According to r²SCAN+rVV10, AlZrOxNy glass (Al:Zr = 91:9, O:N = 59:41) (remark: a learned potential made the glass) has a harmonic lattice specific heat C_V at 100 K of 0.193 J/g·K, a harmonic lattice specific heat C_V at 150 K of 0.350 J/g·K, a harmonic lattice specific heat C_V at 200 K of 0.491 J/g·K, a harmonic lattice specific heat C_V at 250 K of 0.608 J/g·K, a harmonic lattice specific heat C_V at 300 K of 0.701 J/g·K and a harmonic lattice specific heat C_V at 400 K of 0.830 J/g·K.
At the r²SCAN+rVV10 level, Si₀.₆₇La₀.₂Zr₀.₁₃O₁.₉ glass (remark: a learned potential made the glass) shows a harmonic lattice specific heat C_V at 100 K of 0.215 J/g·K, a harmonic lattice specific heat C_V at 150 K of 0.321 J/g·K, a harmonic lattice specific heat C_V at 200 K of 0.407 J/g·K, a harmonic lattice specific heat C_V at 250 K of 0.476 J/g·K, a harmonic lattice specific heat C_V at 300 K of 0.532 J/g·K and a harmonic lattice specific heat C_V at 400 K of 0.614 J/g·K.
At the r²SCAN+rVV10 level, amorphous Hf45Mg39Zr16 oxynitride with 7% N (remark: a learned potential made the glass) shows a harmonic lattice specific heat C_V at 100 K of 0.144 J/g·K, a harmonic lattice specific heat C_V at 150 K of 0.225 J/g·K, a harmonic lattice specific heat C_V at 200 K of 0.290 J/g·K, a harmonic lattice specific heat C_V at 250 K of 0.338 J/g·K, a harmonic lattice specific heat C_V at 300 K of 0.373 J/g·K and a harmonic lattice specific heat C_V at 400 K of 0.417 J/g·K.
At the r2SCAN meta-GGA level, B₁₂Fe₈₀Si₈ glass (remark: a learned potential made the glass) shows a harmonic lattice specific heat C_V at 100 K of 0.236 J/g·K, a harmonic lattice specific heat C_V at 150 K of 0.335 J/g·K, a harmonic lattice specific heat C_V at 200 K of 0.393 J/g·K, a harmonic lattice specific heat C_V at 250 K of 0.429 J/g·K, a harmonic lattice specific heat C_V at 300 K of 0.452 J/g·K and a harmonic lattice specific heat C_V at 400 K of 0.477 J/g·K.